DFT results

HSE06 predicts that V_B in c-BAs (ground-state configuration in each charge state) (remark: not checked against measurements) has a variation in defect formation energy with Fermi level at the top of the valence band, charge state -2, isotropic volume change of -1.5% of -31 meV, a variation in defect formation energy with Fermi level at the top of the valence band, charge state -2, isotropic volume change of +1.5% of 20 meV, a formation energy shift for q = -2 at EF = EV under -2% in-plane biaxial strain on (001), energetically preferred orientation of -420 meV, a formation energy shift for q = -2 at EF = EV under +2% in-plane biaxial strain on (001), energetically preferred orientation of -516 meV, a formation energy at -1% strain under [110] uniaxial stress relative to the unstrained crystal, charge state -2, energetically most favourable orientation, Fermi level at the valence band maximum of -243 meV and a formation energy at +1% strain under [110] uniaxial stress relative to the unstrained crystal, charge state -2, energetically most favourable orientation, Fermi level at the valence band maximum of -123 meV. r²SCAN+rVV10 predicts that P on Ge's site in alpha-GeSe (space group Pnma) has a d_min(P–Se), q = +1 of 2.31 Å, a P off-site displacement, q = +1 of 0.36 Å, a d_min(P–Se), q = -1 of 2.29 Å and a P off-site displacement, q = -1 of 0.76 Å. r²SCAN + transition-state theory with a kT/h prefactor predicts that an O vacancy near the interface of orthorhombic Hf0.5Zr0.5O2(100) on amorphous SiO2 (0.3 Å into the orthorhombic Hf0.5Zr0.5O2 from interface 2, total charge +1, reaction: H in the O vacancy → the vacancy + H on a nearby anion) (remark: one path at one site in one model; not checked against measurements) has a log10 of the ZPE-corrected forward rate constant in s⁻¹ at 125 °C of -14.1, a log10 of the ZPE-corrected forward rate constant in s⁻¹ at 400 °C of -2.8, a log10 k_−1 (k_−1 in s⁻¹, reverse step, ZPE-corrected) at 125 °C of 0.8 and a log10 k_−1 (k_−1 in s⁻¹, reverse step, ZPE-corrected) at 400 °C of 6.0. LAK on r²SCAN geometries gives an O atom (bonded to 1 Ga and 2 Zn; 3.83 Å from the defect) at interstitial H (charge -1; as a hydroxyl; nearest metals Zn at 2.5 Å, Ga at 2.7 Å, Ga at 2.8 Å, Zn at 2.8 Å and In at 2.9 Å) in a-InGaZnO4 cooled at a rate of 3 × 10¹² K/s (remark: such values missed their lab check; a learned potential made the glass; metals trap two of the electrons, and in HSE06 such forms are almost never as stable as charge +1) an electric quadrupole coupling constant C_Q of the O-17 nucleus of 4.78 MHz.